Calculated properties

Cl in place of one Ti atom 4.2 Å below the TiN(100) surface / RPBE on rescaled rev-vdW-DF2 geometries (remark: the same calculation in rev-vdW-DF2 missed its lab check on pure metals; run without spin, though it may be magnetic) / substitution energy of Cl for Ti (Cl referenced to gas-phase HCl minus ½ H2, Ti to solid Ti) 8.90 eV